Relaxed structures from a DFT study of interstitial Au in HfZrO4 (P21)

They can include metastable forms and reference structures, such as a clean host or a free molecule. Learned potentials proposed many of the starting structures, and made any amorphous part.

A periodic cell (AuHf32O128Zr32, atomic moments summing to 0.9 μB), relaxed in r2SCAN:
193
Lattice="10.1016 -10.1551 -0.0009 -10.1016 -10.1551 0.0009 -10.097 0 -10.5312" pbc="T T T"
Hf -9.215 -15.001 -10.422
Hf -13.971 -10.183 -10.381
Hf -8.922 -10.115 -10.359
Hf -3.867 -10.125 -10.356
Hf -13.971 -15.224 -10.348
Hf -19.029 -10.101 -10.296
Hf -13.952 -5.116 -10.339
Hf -8.917 -5.059 -10.339
O -8.168 -18.172 -10.022
Au -6.865 -15.962 -9.995
O -7.927 -1.884 -9.867
O -12.985 -11.95 -9.824
O -7.897 -11.887 -9.809
O -2.837 -11.916 -9.836
O -12.898 -6.887 -9.829
O -7.899 -6.869 -9.825
O -2.805 -6.865 -9.818
O -15.358 -8.862 -9.363
O -10.427 -13.853 -9.281
O -5.246 -13.896 -9.321
O -5.247 -8.852 -9.334
O -0.341 -8.889 -9.25
O -10.297 -8.85 -9.325
O -10.279 -3.779 -9.321
O -5.243 -3.79 -9.322
O -10.161 -16.449 -9.16
O -0.193 -11.408 -9.152
O -15.341 -11.414 -9.13
O -10.296 -11.368 -9.141
O -5.234 -11.38 -9.14
O -10.273 -6.317 -9.12
O -5.216 -6.33 -9.114
O -4.933 -16.338 -8.85
O -13.013 -14.538 -8.574
O -2.843 -14.45 -8.63
O -8.018 -14.424 -8.565
O -12.997 -9.475 -8.628
O -2.936 -9.466 -8.582
O -7.947 -9.422 -8.598
O -7.945 -4.38 -8.578
O -8.075 -19.952 -8.399
Zr -8.906 -17.87 -8.079
Zr -3.854 -12.658 -8.095
Zr -8.914 -7.581 -8.058
Zr -3.859 -7.598 -8.061
Zr -8.892 -2.486 -8.08
Zr -13.978 -12.692 -8.044
Zr -8.918 -12.625 -8.045
Zr -13.913 -7.647 -8.009
Zr -11.283 -15.219 -7.701
Zr -16.332 -10.198 -7.693
Zr -11.282 -10.129 -7.73
Zr -6.229 -10.12 -7.739
Zr -1.194 -10.147 -7.728
Zr -6.23 -5.059 -7.724
Zr -11.268 -5.026 -7.736
Zr -6.216 -15.178 -7.572
O -7.211 -17.098 -7.232
O -12.261 -11.977 -7.182
O -7.199 -11.967 -7.169
O -2.149 -11.988 -7.18
O -12.258 -6.869 -7.168
O -7.194 -6.904 -7.19
O -2.139 -6.898 -7.191
O -7.147 -1.918 -7.171
O -14.974 -8.883 -6.655
O -9.927 -8.863 -6.664
O -4.87 -8.868 -6.684
O -9.896 -3.784 -6.671
O -9.925 -13.932 -6.642
O -4.82 -13.934 -6.629
O 0.194 -8.867 -6.645
O -4.852 -3.805 -6.64
O -9.911 -16.482 -6.463
O -14.946 -11.421 -6.45
O -9.911 -11.396 -6.461
O -4.844 -11.401 -6.487
O 0.204 -11.407 -6.461
O -9.899 -6.327 -6.468
O -4.844 -6.341 -6.456
O -4.911 -16.488 -6.337
O -12.322 -9.381 -5.978
O -7.254 -9.402 -5.968
O -2.188 -9.386 -5.977
O -2.194 -4.336 -5.95
O -7.259 -14.459 -5.913
O -2.18 -14.499 -5.944
O 2.873 -9.436 -5.925
O -7.224 -4.361 -5.934
Hf -6.234 -17.791 -5.395
Hf -11.278 -12.676 -5.428
Hf -6.2 -12.666 -5.432
Hf -1.153 -12.69 -5.434
Hf -11.272 -7.588 -5.436
Hf -6.223 -7.614 -5.439
Hf -1.16 -7.595 -5.433
Hf -6.209 -2.553 -5.409
Hf -8.959 -15.223 -5.082
Hf -3.869 -15.231 -5.071
Hf -13.972 -10.152 -5.076
Hf -8.934 -10.13 -5.1
Hf -3.841 -10.15 -5.126
Hf 1.174 -10.148 -5.088
Hf -8.922 -5.063 -5.107
Hf -3.875 -5.079 -5.085
O -2.818 -11.952 -4.56
O 2.208 -11.961 -4.559
O -7.917 -6.883 -4.58
O -2.85 -6.87 -4.566
O 2.194 -6.865 -4.581
O -2.84 -17.021 -4.542
O -7.857 -11.892 -4.541
O -2.856 -1.804 -4.549
O -5.256 -13.968 -4.053
O -0.178 -13.95 -4.064
O -10.306 -8.866 -4.068
O -5.233 -8.912 -4.117
O -0.188 -8.868 -4.065
O 4.871 -8.879 -4.053
O -5.251 -3.824 -4.032
O -0.211 -3.788 -4.048
O -0.199 -16.482 -3.88
O -5.172 -11.469 -3.925
O -10.28 -11.409 -3.875
O -5.238 -6.356 -3.859
O -0.185 -6.329 -3.864
O -5.222 -16.506 -3.798
O -0.155 -11.413 -3.848
O 4.876 -11.426 -3.848
O -2.867 -9.445 -3.371
O -2.883 -19.603 -3.34
O -7.985 -14.562 -3.324
O -2.903 -14.521 -3.329
O 2.166 -14.548 -3.336
O -7.961 -9.437 -3.344
O 2.165 -9.422 -3.343
O -2.902 -4.377 -3.326
Zr -3.857 -17.758 -2.769
Zr -8.937 -12.699 -2.79
Zr -3.861 -12.702 -2.786
Zr 1.226 -12.669 -2.791
Zr -8.962 -7.594 -2.829
Zr -3.85 -7.624 -2.807
Zr 1.191 -7.586 -2.795
Zr -3.869 -2.544 -2.772
Zr -6.267 -10.311 -2.626
Zr -6.241 -15.211 -2.454
Zr -1.214 -15.212 -2.495
Zr -11.279 -10.147 -2.456
Zr -1.164 -10.12 -2.484
Zr 3.874 -10.116 -2.466
Zr -6.226 -5.115 -2.47
Zr -1.186 -5.062 -2.448
O -7.129 -12.192 -2.028
O -7.209 -6.994 -1.982
O -2.14 -17.048 -1.913
O -2.166 -11.95 -1.929
O 2.901 -11.904 -1.924
O -2.129 -6.922 -1.942
O 2.901 -6.914 -1.926
O -2.146 -1.833 -1.921
O -4.883 -9.027 -1.533
O -4.845 -13.99 -1.389
O 0.071 -13.871 -1.434
O -9.934 -8.857 -1.407
O 0.188 -8.86 -1.407
O 5.24 -8.878 -1.394
O -4.936 -3.844 -1.377
O 0.181 -3.791 -1.385
O -4.843 -16.506 -1.171
O 0.204 -16.426 -1.214
O -4.828 -11.481 -1.228
O -9.883 -11.393 -1.203
O 0.205 -11.384 -1.199
O 5.27 -11.421 -1.2
O -4.793 -6.448 -1.207
O 0.208 -6.32 -1.195
O 2.627 -14.234 -0.805
O -7.169 -9.872 -0.795
O -2.198 -14.476 -0.683
O -2.208 -9.417 -0.709
O 2.857 -9.392 -0.694
O 7.9 -9.388 -0.703
O 2.876 -4.384 -0.668
O -2.207 -4.327 -0.697
Hf -6.319 -8.067 -0.399
Hf -1.143 -17.76 -0.164
Hf -6.228 -12.701 -0.18
Hf -1.227 -12.595 -0.189
Hf 3.878 -12.618 -0.16
Hf -1.155 -7.599 -0.173
Hf 3.877 -7.595 -0.162
Hf -1.156 -2.515 -0.159

A periodic cell (AuHf32O128Zr32, charge +2, atomic moments summing to 0.9 μB), relaxed in r2SCAN:
193
Lattice="10.1016 -10.1551 -0.0009 -10.1016 -10.1551 0.0009 -10.097 0 -10.5312" pbc="T T T"
Hf -13.986 -15.228 -10.35
Hf -9.19 -15.179 -10.356
Hf -13.961 -10.183 -10.377
Hf -8.914 -10.159 -10.353
Hf -3.86 -10.129 -10.35
Hf -13.805 -5.147 -10.361
Hf -8.919 -5.075 -10.352
Hf -19.072 -10.172 -10.342
Au -6.457 -15.553 -10.045
O -7.929 -17.151 -9.918
O -12.965 -11.949 -9.822
O -7.88 -11.947 -9.806
O -2.827 -11.925 -9.824
O -12.884 -6.888 -9.804
O -7.9 -6.881 -9.825
O -2.853 -6.882 -9.828
O -7.903 -1.797 -9.832
O -5.192 -13.889 -9.41
O -15.317 -8.831 -9.382
O -10.387 -13.924 -9.293
O -10.29 -8.887 -9.328
O -5.24 -8.875 -9.326
O -0.199 -8.872 -9.314
O -10.287 -3.794 -9.328
O -5.248 -3.79 -9.321
O -10.3 -16.49 -9.124
O -15.336 -11.398 -9.129
O -10.275 -11.419 -9.13
O -5.219 -11.406 -9.144
O -0.174 -11.413 -9.13
O -10.272 -6.341 -9.119
O -5.234 -6.338 -9.116
O -5.026 -16.368 -8.851
O -7.924 -19.579 -8.64
O -13.018 -14.535 -8.583
O -2.841 -14.481 -8.629
O -12.988 -9.467 -8.615
O -7.94 -9.449 -8.604
O -2.881 -9.435 -8.611
O -7.943 -4.369 -8.598
O -8.049 -14.569 -8.511
Zr -3.832 -12.675 -8.069
Zr -8.908 -7.607 -8.059
Zr -3.872 -7.598 -8.06
Zr -8.906 -2.535 -8.06
Zr -8.935 -17.767 -8.038
Zr -13.981 -12.682 -8.048
Zr -8.909 -12.678 -8.038
Zr -13.908 -7.673 -7.999
Zr -11.32 -15.212 -7.69
Zr -11.266 -10.154 -7.733
Zr -16.341 -10.149 -7.735
Zr -6.228 -10.143 -7.738
Zr -1.183 -10.145 -7.731
Zr -11.256 -5.056 -7.721
Zr -6.232 -5.068 -7.729
Zr -6.277 -15.226 -7.416
O -7.222 -17.066 -7.153
O -12.256 -11.985 -7.182
O -7.187 -12.013 -7.174
O -2.153 -11.979 -7.182
O -12.267 -6.876 -7.159
O -7.204 -6.911 -7.186
O -2.159 -6.901 -7.174
O -7.204 -1.821 -7.187
O -14.987 -8.889 -6.669
O -9.923 -8.881 -6.663
O -4.862 -8.886 -6.686
O 0.196 -8.883 -6.674
O -9.91 -3.802 -6.66
O -4.869 -3.805 -6.666
O -9.93 -13.951 -6.631
O -4.839 -13.952 -6.622
O -9.91 -16.5 -6.457
O -14.953 -11.42 -6.465
O -9.895 -11.417 -6.468
O -4.836 -11.414 -6.479
O 0.196 -11.419 -6.465
O -9.902 -6.342 -6.461
O -4.854 -6.346 -6.46
O -4.911 -16.509 -6.309
O -2.191 -14.491 -5.954
O -12.322 -9.389 -5.984
O -7.248 -9.422 -5.977
O -2.183 -9.408 -5.977
O 2.844 -9.431 -5.971
O -7.254 -4.326 -5.966
O -7.28 -14.442 -5.85
O -2.202 -4.328 -5.947
Hf -6.245 -17.817 -5.364
Hf -11.273 -12.677 -5.433
Hf -1.166 -12.695 -5.425
Hf -6.191 -12.647 -5.401
Hf -11.271 -7.607 -5.426
Hf -6.221 -7.632 -5.446
Hf -1.169 -7.622 -5.432
Hf -6.224 -2.533 -5.437
Hf -8.984 -15.234 -5.053
Hf -13.967 -10.172 -5.087
Hf -3.846 -10.155 -5.118
Hf 1.173 -10.165 -5.092
Hf -8.93 -10.144 -5.102
Hf -8.925 -5.072 -5.104
Hf -3.873 -5.084 -5.106
Hf -3.853 -15.234 -5.049
O -2.835 -11.962 -4.559
O 2.198 -11.956 -4.557
O -7.889 -6.861 -4.569
O -2.837 -6.879 -4.562
O 2.197 -6.86 -4.552
O -2.852 -1.804 -4.559
O -2.831 -17.021 -4.535
O -7.863 -11.906 -4.534
O -0.189 -13.959 -4.055
O -10.301 -8.879 -4.065
O -5.228 -8.909 -4.107
O -0.185 -8.883 -4.066
O 4.873 -8.902 -4.057
O -5.246 -3.824 -4.093
O -5.254 -13.966 -4.044
O -0.222 -3.799 -4.045
O -0.179 -16.495 -3.863
O -10.275 -11.421 -3.874
O -5.194 -11.448 -3.892
O -0.174 -11.423 -3.854
O 4.867 -11.44 -3.859
O -5.214 -6.366 -3.872
O -0.186 -6.344 -3.862
O -5.225 -16.517 -3.79
O 2.17 -14.514 -3.351
O -2.865 -9.454 -3.364
O -7.943 -9.422 -3.368
O 2.179 -9.424 -3.359
O -2.884 -19.611 -3.344
O -7.983 -14.549 -3.307
O -2.898 -14.52 -3.319
O -2.908 -4.393 -3.326
Zr -3.865 -17.767 -2.772
Zr -8.927 -12.703 -2.791
Zr -3.863 -12.7 -2.777
Zr 1.183 -12.68 -2.798
Zr -8.939 -7.611 -2.821
Zr -3.824 -7.633 -2.817
Zr 1.193 -7.606 -2.79
Zr -3.863 -2.551 -2.798
Zr -6.262 -10.251 -2.576
Zr -6.219 -5.101 -2.573
Zr -1.207 -15.231 -2.478
Zr -11.284 -10.155 -2.476
Zr -1.168 -10.142 -2.472
Zr 3.878 -10.127 -2.48
Zr -1.17 -5.069 -2.474
Zr -6.241 -15.229 -2.449
O -7.19 -12.061 -1.952
O -7.2 -6.928 -1.974
O -2.161 -17.064 -1.913
O -2.166 -11.967 -1.915
O 2.889 -11.945 -1.927
O -2.132 -6.907 -1.917
O 2.895 -6.925 -1.911
O -2.152 -1.841 -1.926
O -4.898 -8.991 -1.506
O -4.866 -13.976 -1.39
O 0.118 -13.946 -1.394
O -9.914 -8.882 -1.398
O 0.196 -8.888 -1.4
O 5.239 -8.882 -1.394
O -4.97 -3.825 -1.447
O 0.184 -3.804 -1.391
O -4.859 -16.503 -1.17
O 0.16 -16.491 -1.199
O -4.858 -11.455 -1.207
O -9.902 -11.422 -1.203
O 0.201 -11.421 -1.199
O 5.282 -11.402 -1.216
O -4.765 -6.459 -1.207
O 0.21 -6.338 -1.201
O 2.616 -14.361 -0.779
O -7.282 -9.555 -0.783
O -2.21 -14.489 -0.686
O -2.211 -9.403 -0.713
O 2.867 -9.436 -0.694
O 7.911 -9.417 -0.706
O 2.857 -4.351 -0.677
O -2.18 -4.306 -0.722
Hf -6.248 -7.902 -0.374
Hf -1.205 -17.792 -0.17
Hf -6.227 -12.703 -0.164
Hf -1.207 -12.653 -0.176
Hf 3.904 -12.562 -0.208
Hf -1.128 -7.626 -0.176
Hf 3.877 -7.614 -0.158
Hf -1.158 -2.52 -0.167

A periodic cell (AuHf32O128Zr32, charge +4, atomic moments summing to 0.9 μB), relaxed in r2SCAN:
193
Lattice="10.1016 -10.1551 -0.0009 -10.1016 -10.1551 0.0009 -10.097 0 -10.5312" pbc="T T T"
Hf -9.236 -15.187 -10.378
Hf -13.955 -10.172 -10.376
Hf -8.912 -10.152 -10.354
Hf -13.712 -5.168 -10.356
Hf -13.982 -15.221 -10.338
Hf -19.085 -10.182 -10.341
Hf -3.856 -10.131 -10.345
Hf -8.917 -5.074 -10.346
O -7.812 -16.935 -9.931
Au -6.414 -15.479 -9.933
O -7.89 -11.968 -9.806
O -12.955 -11.928 -9.819
O -2.83 -11.934 -9.812
O -12.892 -6.894 -9.753
O -7.907 -6.885 -9.818
O -2.842 -6.874 -9.808
O -7.895 -1.776 -9.815
O -5.217 -13.944 -9.521
O -15.293 -8.814 -9.376
O -10.349 -13.914 -9.269
O -10.292 -8.884 -9.323
O -5.242 -8.891 -9.317
O -0.185 -8.866 -9.3
O -10.293 -3.791 -9.321
O -5.243 -3.782 -9.31
O -10.261 -16.496 -9.112
O -15.331 -11.384 -9.131
O -10.274 -11.404 -9.128
O -5.219 -11.449 -9.149
O -0.169 -11.406 -9.126
O -10.28 -6.341 -9.108
O -5.227 -6.339 -9.096
O -5.074 -16.336 -8.768
O -7.859 -19.46 -8.717
O -13.001 -14.519 -8.579
O -2.863 -14.484 -8.62
O -12.982 -9.456 -8.609
O -7.946 -9.463 -8.601
O -2.877 -9.434 -8.61
O -7.947 -4.372 -8.589
O -7.972 -14.637 -8.529
Zr -8.903 -7.606 -8.052
Zr -8.904 -2.543 -8.053
Zr -8.951 -17.772 -7.997
Zr -13.98 -12.674 -8.044
Zr -3.805 -12.671 -8.046
Zr -8.923 -12.622 -8.029
Zr -13.898 -7.697 -7.97
Zr -3.87 -7.598 -8.047
Zr -11.322 -15.214 -7.681
Zr -16.339 -10.148 -7.735
Zr -11.267 -10.143 -7.723
Zr -6.226 -10.149 -7.741
Zr -1.181 -10.137 -7.731
Zr -11.247 -5.055 -7.703
Zr -6.231 -5.067 -7.717
Zr -6.262 -15.277 -7.268
O -12.245 -11.979 -7.179
O -7.187 -12.018 -7.171
O -2.16 -11.967 -7.175
O -7.202 -6.912 -7.18
O -2.156 -6.899 -7.164
O -7.209 -1.802 -7.186
O -7.244 -17.085 -7.104
O -12.28 -6.858 -7.136
O -9.885 -13.964 -6.658
O -15 -8.893 -6.66
O -9.924 -8.877 -6.656
O -4.858 -8.892 -6.688
O 0.208 -8.882 -6.671
O -4.859 -3.805 -6.665
O -4.834 -13.958 -6.614
O -9.913 -3.798 -6.649
O -14.948 -11.419 -6.469
O -9.882 -11.414 -6.478
O -4.833 -11.418 -6.486
O 0.188 -11.416 -6.463
O -9.902 -6.334 -6.452
O -9.913 -16.504 -6.433
O -4.86 -6.35 -6.427
O -4.924 -16.529 -6.24
O -12.333 -9.369 -5.99
O -7.246 -9.42 -5.988
O -2.174 -9.406 -5.978
O 2.833 -9.443 -5.98
O -7.26 -4.312 -5.96
O -2.192 -14.479 -5.95
O -2.182 -4.327 -5.942
O -7.305 -14.416 -5.815
Hf -11.269 -12.673 -5.434
Hf -1.165 -12.693 -5.413
Hf -6.185 -12.635 -5.387
Hf -11.269 -7.601 -5.413
Hf -6.227 -7.641 -5.443
Hf -1.167 -7.626 -5.418
Hf -6.218 -2.53 -5.438
Hf -6.266 -17.856 -5.32
Hf -13.959 -10.177 -5.083
Hf -3.844 -10.161 -5.134
Hf 1.171 -10.171 -5.085
Hf -8.926 -10.139 -5.098
Hf -8.921 -5.066 -5.096
Hf -3.862 -5.082 -5.098
Hf -8.998 -15.239 -5.023
Hf -3.829 -15.235 -5.013
O -2.831 -11.952 -4.551
O 2.195 -11.955 -4.552
O -7.865 -6.83 -4.553
O -2.841 -1.798 -4.564
O -2.816 -17.005 -4.509
O -7.848 -11.886 -4.524
O -2.823 -6.884 -4.547
O 2.192 -6.854 -4.529
O -10.298 -8.877 -4.063
O -5.22 -8.918 -4.117
O -0.181 -8.886 -4.056
O -5.249 -3.841 -4.112
O -5.25 -13.964 -4.034
O -0.188 -13.953 -4.046
O 4.88 -8.914 -4.043
O -0.219 -3.794 -4.046
O -0.169 -16.491 -3.856
O -10.268 -11.419 -3.882
O -5.187 -11.442 -3.895
O -0.18 -11.418 -3.856
O 4.866 -11.447 -3.862
O -5.221 -16.519 -3.751
O -5.176 -6.379 -3.809
O -0.203 -6.349 -3.832
O -7.935 -9.407 -3.382
O -2.853 -9.431 -3.377
O 2.192 -9.41 -3.365
O -2.879 -19.609 -3.343
O -7.987 -14.554 -3.289
O -2.888 -14.505 -3.3
O 2.162 -14.504 -3.311
O -2.898 -4.372 -3.332
Zr -3.863 -17.766 -2.751
Zr -8.912 -12.7 -2.788
Zr -3.864 -12.687 -2.768
Zr 1.172 -12.666 -2.808
Zr -3.798 -7.672 -2.835
Zr -8.936 -7.613 -2.82
Zr 1.198 -7.601 -2.774
Zr -3.863 -2.552 -2.8
Zr -6.262 -10.244 -2.592
Zr -6.229 -5.107 -2.588
Zr -1.205 -15.235 -2.474
Zr -11.283 -10.158 -2.484
Zr -1.157 -10.146 -2.463
Zr 3.885 -10.12 -2.48
Zr -1.166 -5.043 -2.47
Zr -6.237 -15.222 -2.428
O -7.173 -12.063 -1.955
O -7.213 -6.948 -1.957
O -2.163 -17.055 -1.898
O -2.162 -11.958 -1.902
O 2.878 -11.951 -1.923
O 2.888 -6.918 -1.887
O -2.15 -1.833 -1.923
O -2.264 -6.795 -1.818
O -4.915 -8.93 -1.503
O -5.011 -3.793 -1.495
O -4.852 -13.961 -1.374
O 0.146 -13.946 -1.387
O -9.909 -8.885 -1.39
O 0.185 -8.879 -1.39
O 5.236 -8.874 -1.383
O 0.191 -3.797 -1.385
O 0.153 -16.507 -1.186
O -9.892 -11.42 -1.21
O -4.854 -11.421 -1.212
O 0.197 -11.413 -1.198
O 5.288 -11.383 -1.225
O 0.176 -6.339 -1.194
O -4.862 -16.496 -1.143
O -4.954 -6.362 -0.988
O -7.298 -9.582 -0.804
O -2.179 -14.493 -0.664
O 2.648 -14.429 -0.696
O -2.23 -9.364 -0.733
O 2.87 -9.447 -0.693
O 7.911 -9.419 -0.703
O -2.166 -4.263 -0.723
O 2.86 -4.339 -0.659
Hf -6.303 -7.954 -0.336
Hf -1.222 -17.807 -0.166
Hf -6.222 -12.691 -0.158
Hf -1.207 -12.65 -0.167
Hf 3.904 -12.518 -0.242
Hf -1.125 -7.625 -0.155
Hf -1.146 -2.501 -0.165
Hf 3.879 -7.612 -0.144

A periodic cell (AuHf16O64Zr16, charge +3), relaxed in r2SCAN with forces of up to 0.13 eV/Å left:
97
Lattice="-0.0046 0 10.5321 10.0993 0 5.2652 -0.0023 10.1551 5.266" pbc="T T T"
O 2.278 0.841 1.999
Zr 0.893 2.608 2.469
O 2.687 3.345 3.374
O 5.274 1.159 3.837
O 0.137 1.282 3.844
O 0.177 6.366 3.886
O 0.142 3.847 4.034
O 2.841 0.728 4.578
O 2.837 5.873 4.602
Hf 3.864 2.514 5.199
Hf 1.159 0.001 5.445
Hf 1.153 5.102 5.438
O 2.152 3.301 5.893
O 7.227 3.264 5.925
O 2.256 8.491 6.059
O 4.867 1.222 6.391
O 9.926 1.28 6.459
O 4.846 6.377 6.484
O 4.859 3.799 6.706
O 7.242 0.724 7.138
O 2.142 0.76 7.152
O 2.145 5.833 7.167
O 7.183 5.788 7.185
Zr 6.259 2.536 7.701
Zr 1.079 2.561 7.662
Zr 1.142 7.62 7.726
Zr 6.261 7.603 7.756
Zr 3.878 5.149 8.025
Zr 8.886 5.147 8.071
Zr 3.86 9.885 8.272
O 2.819 3.313 8.411
O 7.924 3.286 8.605
O 7.95 8.337 8.628
O 2.87 8.199 8.707
O 5.131 1.24 8.908
O 0.16 1.284 9.107
O 5.249 6.323 9.152
O 0.196 6.369 9.153
O 0.181 3.834 9.283
O 5.216 3.796 9.341
O 0.205 8.898 9.326
O 5.237 8.791 9.415
O 2.794 0.691 9.733
O 7.847 0.787 9.779
O 2.871 5.749 9.84
O 7.88 5.842 9.837
Hf 3.742 2.482 9.928
Hf 8.877 2.563 10.35
Hf 8.934 7.634 10.373
Hf 3.876 7.504 10.455
Hf 1.145 0.004 10.656
Hf 6.26 5.049 10.694
Hf 1.168 5.08 10.67
Hf 6.264 10.14 10.693
O 2.081 3.234 11.068
O 7.231 3.28 11.263
O 2.249 8.404 11.29
O 7.295 8.375 11.264
O 4.962 1.406 11.394
O 9.863 1.278 11.704
O 4.87 6.271 11.783
O 9.897 6.384 11.754
O 9.866 3.842 11.887
O 9.932 8.916 11.919
O 4.91 8.815 11.951
O 4.905 3.811 12.194
O 7.225 0.684 12.419
O 2.172 5.79 12.431
O 7.218 5.793 12.445
Au 3.676 2.3 12.565
Zr 1.18 7.604 12.998
Zr 6.279 7.605 13.015
Zr 6.428 2.452 13.092
Zr 3.821 10.059 13.212
Zr 8.932 5.143 13.339
Zr 8.887 10.135 13.325
Zr 3.871 5.247 13.441
O 7.973 3.314 13.893
O 2.898 8.252 13.898
O 7.948 8.342 13.904
O 5.266 6.379 14.455
O 0.211 8.906 14.599
O 5.228 8.891 14.613
O 5.129 3.793 14.685
O 7.877 0.803 15.03
O 7.897 5.829 15.1
Hf 8.928 2.561 15.61
Hf 8.941 7.612 15.649
Hf 3.878 7.673 15.679
Hf 6.262 10.1 15.917
Hf 6.213 5.067 15.969
O 7.262 8.359 16.509
O 9.904 6.358 17.021
O 9.811 3.851 17.153
O 9.932 8.885 17.197
O 4.903 8.939 17.255
Zr 8.932 10.142 18.581

A periodic cell (AuHf16O64Zr16, charge +3), relaxed in r2SCAN with forces of up to 0.21 eV/Å left:
97
Lattice="-0.0046 0 10.5321 10.0993 0 5.2652 -0.0023 10.1551 5.266" pbc="T T T"
O 2.463 1.126 1.947
Zr 1.168 2.712 2.545
Zr 3.974 0.046 2.875
O 2.877 3.364 3.435
O 0.115 6.273 3.823
O 0.246 1.259 3.927
O 5.283 1.301 3.919
O 0.174 3.81 4.085
O 7.965 0.704 4.604
O 2.887 0.731 4.668
Hf 3.888 2.576 5.111
Hf 1.156 5.093 5.405
O 2.2 3.276 5.993
O 7.272 3.279 5.965
O 2.136 8.45 5.979
O 4.888 1.318 6.478
O 4.804 6.373 6.462
Au 1.072 10.031 6.639
O 9.843 1.331 6.735
O 4.86 3.831 6.655
O 7.154 0.665 7.22
O 2.142 5.746 7.173
O 7.147 5.767 7.199
O 2.148 0.598 7.466
Zr 1.159 2.639 7.713
Zr 6.26 2.607 7.728
Zr 6.176 7.613 7.734
Zr 1.167 7.447 7.84
Zr 4.176 0.094 8.004
Zr 8.843 5.039 8.048
Zr 3.864 5.062 8.073
Zr 8.783 0.023 8.238
O 2.895 3.216 8.642
O 7.975 3.18 8.628
O 7.855 8.321 8.61
O 2.837 8.405 8.585
O 0.178 1.256 9.079
O 0.097 6.302 9.13
O 5.18 6.357 9.135
O 5.411 1.328 9.163
O 0.197 3.781 9.309
O 5.233 3.84 9.336
O 5.232 8.899 9.329
O 0.166 8.866 9.352
O 7.85 5.779 9.817
O 2.76 5.895 9.759
O 3.206 0.719 9.934
O 7.935 0.713 9.948
Hf 8.852 7.54 10.325
Hf 3.84 7.63 10.342
Hf 8.947 2.541 10.421
Hf 3.891 2.592 10.44
Hf 6.187 0.031 10.738
Hf 1.152 5.05 10.67
Hf 6.178 5.093 10.706
Hf 1.158 10.12 10.7
Hf 6.271 10.145 10.692
O 2.2 3.357 11.24
O 2.166 8.315 11.239
O 7.195 8.299 11.21
O 7.254 3.305 11.26
O 9.898 6.319 11.714
O 4.795 6.372 11.736
O 4.937 1.337 11.79
O 9.964 1.264 11.761
O 9.892 3.818 11.918
O 4.869 8.895 11.91
O 4.85 3.851 11.951
O 9.694 8.755 11.972
O 2.124 5.741 12.433
O 7.181 0.726 12.484
O 7.159 5.782 12.462
Zr 1.098 7.472 12.902
Zr 6.225 2.599 13.003
Zr 6.226 7.609 12.975
Zr 3.86 5.122 13.345
Zr 8.848 5.052 13.317
O 7.965 3.212 13.903
O 7.881 8.323 13.922
O 2.781 8.485 13.89
O 5.183 6.399 14.42
O 0.084 8.734 14.495
O 5.247 3.848 14.584
O 5.235 8.914 14.568
Hf 1.603 9.99 14.613
O 7.851 5.812 15.088
O 2.767 5.976 15.07
Hf 8.92 2.514 15.621
Hf 3.902 7.644 15.638
Hf 8.854 7.608 15.642
Hf 6.197 5.093 15.965
O 7.201 8.364 16.525
O 9.857 6.318 16.969
O 9.888 3.81 17.177
O 4.822 8.925 17.191
O 9.876 8.86 17.182
Zr 8.807 10.115 18.548

A periodic cell (AuHf16O64Zr16, charge +1), relaxed in r2SCAN with forces of up to 0.20 eV/Å left:
97
Lattice="-0.0046 0 10.5321 10.0993 0 5.2652 -0.0023 10.1551 5.266" pbc="T T T"
O 2.1 0.555 1.864
Zr 1.096 2.508 2.518
Zr 3.842 0.008 2.808
O 2.878 3.185 3.303
O 0.194 1.251 3.87
O 5.206 1.274 3.864
O 0.191 6.376 3.885
O 0.187 3.817 4.051
O 7.813 0.764 4.541
O 2.878 5.753 4.545
O 2.833 0.736 4.559
Hf 3.869 2.543 5.071
Hf 1.161 0.006 5.43
Hf 6.184 0.004 5.437
Hf 1.151 5.115 5.423
O 2.164 3.274 5.887
O 7.209 3.301 5.973
O 2.326 7.906 6.117
O 4.81 1.271 6.462
O 4.858 6.31 6.475
O 9.591 1.394 6.647
O 4.843 3.793 6.652
O 7.107 0.649 7.208
O 2.128 0.728 7.239
O 7.196 5.784 7.19
O 2.054 5.59 7.272
Zr 1.16 2.627 7.578
Zr 6.24 2.541 7.718
Zr 6.196 7.609 7.744
Zr 1.165 7.548 7.862
Zr 3.89 0.038 8.028
Zr 8.914 0.008 8.024
Zr 3.84 5.042 8.066
Zr 8.911 5.099 8.059
O 2.956 3.175 8.584
O 7.941 3.26 8.582
O 7.91 8.302 8.608
O 2.862 8.337 8.659
O 5.285 1.29 9.126
O 5.207 6.345 9.134
O 0.134 6.366 9.193
O 5.286 3.832 9.306
O 0.143 3.909 9.292
O 0.179 8.887 9.349
O 5.226 8.883 9.323
O 7.892 0.716 9.804
O 7.908 5.829 9.832
O 2.801 5.852 9.817
O 3.127 0.554 9.929
Au 1.3 1.893 10.237
Hf 8.889 2.541 10.34
Hf 4.047 2.566 10.36
Hf 3.867 7.608 10.367
Hf 8.897 7.615 10.376
Hf 6.234 5.098 10.698
Hf 1.118 5.151 10.716
O 7.219 3.263 11.21
O 7.251 8.378 11.228
O 2.35 3.403 11.287
O 2.212 8.378 11.311
O 9.911 1.284 11.637
O 4.836 6.335 11.723
O 4.861 1.28 11.751
O 9.877 6.368 11.763
O 4.898 3.812 11.916
O 9.841 3.836 11.87
O 4.822 8.86 11.939
O 10.07 8.876 11.91
O 7.176 0.728 12.414
O 7.19 5.8 12.428
O 2.143 5.857 12.455
Zr 6.213 2.552 13.008
Zr 1.129 7.65 12.975
Zr 6.24 7.621 12.971
Zr 3.817 5.033 13.292
Zr 8.891 5.108 13.325
O 7.963 8.278 13.835
O 7.853 3.338 13.881
O 9.981 1.435 14.108
O 2.691 8.46 14.148
O 5.222 6.32 14.357
O 5.264 8.863 14.532
O 5.207 3.81 14.585
O 0.129 8.932 14.579
O 7.861 5.844 15.101
Hf 8.8 2.538 15.6
Hf 4.017 7.51 15.583
Hf 8.871 7.644 15.624
Hf 1.567 9.508 15.881
Hf 6.199 10.154 15.943
Hf 6.216 5.052 15.961
O 7.211 8.375 16.502
O 9.864 6.397 17.022
O 9.973 3.875 17.203
O 4.83 8.873 17.169
O 9.882 8.902 17.186
Zr 8.815 10.129 18.528
